When a 2D form of ZrTiSnSe$_6$ (zirconium titanium tin selenide) (space group No. 8) (1-layer) is calculated with LDA, the ionization energy is 5.72 eV.
We ran PBEsol on a neutral hydrogen interstitial defect in ordered Ga$_{0.5}$Al$_{1.5}$O$_3$ (space group No. 146) (supercell of 40 atoms) and found that its largest shift of a host atom is 0.344 Å.
When Cd5ZnP2As2 (space group Cmmm) is calculated with PBE+D3, the density of states within about 0.4 eV of the Fermi level is 0.083 states/eV per atom.
When substitutional silver on the titanium site in HfTiC (hafnium titanium carbide) (space group No. 65) (sublattice concentration 1/8) is calculated with r2SCAN, the lattice constant a is 7.095 Å, the lattice constant b is 7.665 Å, the lattice constant c is 3.251 Å, the mean distance from the doped site to its 3 nearest neighbours is 2.260 Å and the change in volume per atom is 0.384 %.
We ran MACE-MPA-0 (machine-learned potential) on intermetallic AuGaAl (space group No. 99) and found that its lowest optical phonon at the zone centre (negative if imaginary) is 56.92 cm⁻¹.
We ran PBEsol on Hf2Mn (space group Fd-3m) and found that its lattice constant a is 11.86 Å.
When Y$_4$Bi$_3$Sb (yttrium bismuth antimonide) (space group No. 221) is calculated with PBE, the volume is 31.2 Å³/atom.
When the intermetallic MoCrAl(1 1 0) surface (space group No. 107) (t$_{film}$ = 6.6 Å) is calculated with PW91 (remark: doubtful), the density of states within about 0.2 eV of the Fermi level is 0.813 states/eV per atom.
When a neutral Si vacancy (site 1 of 2) in Pd6GeSi2 (space group P3) (27-atom cell, from the pure elements) is calculated with PBE, the defect formation energy is 2.56 eV.
When the (11$\bar{2}$0) surface plane of CdHfO$_3$ (cadmium hafnate) (space group No. 161) (t$_{film}$ = 8.3 Å) is calculated with r2SCANh, the ionization energy is 7.02 eV.
When Hf$_2$TiNbO$_8$ (hafnium titanium niobium oxide) (space group No. 119) is calculated with PBEsol, the net moment is 0.03 μB/atom.
We ran LDA on a 2D form of TiZr$_3$Te$_4$P$_2$ (remark: doubtful: it includes the strain energy of another functional's geometry) and found that its energy of mixing from Ti2Te2P and Zr2Te2P as such sheets is 13.54 meV/atom.